RhCuAl₂ in Fm3̄m, No. 225 was studied in DFT (LDA), where its density of states N(E) averaged over approximately E_F ± 0.4 eV equals 0.372 states/eV per atom.

Zr₂O in P3̄m1, No. 164 was studied in DFT-PBEsol, where its density of states N(E) averaged over approximately E_F ± 0.4 eV equals 0.400 states/eV per atom.

Within vdW-DF3-opt1, Cu substituting for Zn in CaZnGe in P63/mmc (1 in 8) is found to have a density of states N(E) averaged over approximately E_F ± 0.4 eV of 0.246 states/eV per atom.

Neutral thallium on the chlorine site (TlCl) (site 1 of 2) in AgCuTl₂Cl₆ in I4/mmm, No. 139 (cell size N_atoms = 30) was studied in DFT-r2SCAN, where its density of states N(E) averaged over approximately E_F ± 0.4 eV equals 0.278 states/eV per atom.

Au6Cu2Ga in C2/m was studied in HISS, where its density of states N(E) averaged over approximately E_F ± 0.4 eV equals 0.219 states/eV per atom.

Ag6Cu3AlIn2 in C2/m was studied in DFT-PBEsol, where its density of states N(E) averaged over approximately E_F ± 0.4 eV equals 0.303 states/eV per atom, its highest zone-center phonon frequency of the computed cell equals 256.5 cm^-1 and its mixing energy relative to Ag₂CuAl and Ag₂CuIn in the P4/mmm structure equals 4.778 meV/atom.

An iron substitutional on cobalt (FeCo) (site 2 of 2) in Hf₃Zr₃Co₄Si₆ in Amm2, No. 38 (substituted fraction x = 1/12) was studied in DFT-HSE06, where its density of states N(E) averaged over approximately E_F ± 0.4 eV equals 0.509 states/eV per atom.

Sr₅MgZn₂ in Fmmm, No. 69 was studied in BEEF-vdW, where its density of states N(E) averaged over approximately E_F ± 0.4 eV equals 1.133 states/eV per atom.